Simulation summary

| Crystal | Symmetry | System | Functional | Remark | Result |
|---|---|---|---|---|---|
| ordered Sr₀.₅Ca₀.₅RuO₃ | Amm2 | - | AM05 | - | DOS within ~0.2 eV of EF 0.675 states/eV per atom; largest local spin magnetic moment μ_spin 0.000 μB |
| 4H-germanium | - | +2% biaxial strain parallel to (0001), zero out-of-plane strain | PW91 | - | strain-induced change in total energy 8.286 meV per atom; mean in-plane stress σ∥ (positive = tensile) 2.701 GPa |
| Li2TaNbO6 | R3 | +0.8% uniaxial strain along [0001] | GGA-PBE | - | a-axis length 5.178 Å; c 14.07 Å; ρ 5.851 g/cc; mean distance to the closest neighbouring atom 1.939 Å; smallest first-neighbour distance of tantalum 1.911 Å; d_max from Ta to its first coordination shell 2.121 Å |
| ordered W₀.₅Mo₀.₅Ru₃ | P6̄m2 | under biaxial strain of +2% in the (0001) plane | r2SCAN+rVV10 | - | DOS within ~0.2 eV of EF 1.012 states/eV per atom |
| ZrZn₃ | Pm3̄m | - | r²SCAN | - | DOS within ~0.2 eV of EF 0.618 states/eV per atom; average band velocity magnitude at EF 4.617 10⁵ m/s |
| GeSb₂SeTe₃ | Imm2 | - | GGA-PBE | - | formation energy from the elements -0.07 eV atom⁻¹ |
| hexagonal lanthanum chloride | P6₃/m | - | GGA-PBE | - | cell volume per atom 27.3 Å3/atom |
| LaLiOS | P4/nmm | - | vdW-DF-cx | - | calculated minimum direct band gap 3.164 eV |
| K₂NaCl₃ | I4/mmm | under biaxial strain of -1% in the (001) plane | PBE+D3(BJ) | - | electron effective mass 0.44 m_0 |
| AgNaCl2 | R-3m | - | PET-OMat-S (machine-learned potential) | - | formation energy from the elements -1.26 eV atom⁻¹ |
| cubic Sr₂ZnMoO₆ | - | -3% biaxial strain parallel to (110), zero out-of-plane strain | GGA-PBE | doubtful | orientationally averaged effective hole mass (harmonic average) 0.680 m_0; strain-induced change in total energy 25.70 meV per atom |
| ordered InGa₀.₅Al₀.₅O₃ | Cm | - | mBJ | - | calculated band gap 3.04 eV |